First-principles data

When V_Pt^{0} in Ba-Pt-Au compound Ba6Pt2Au [No. 162] (27-atom host supercell) is calculated with r2SCAN+D3(BJ), the density of electronic states g(E) within roughly 0.4 eV on either side of the Fermi level is 0.744 states/eV per atom.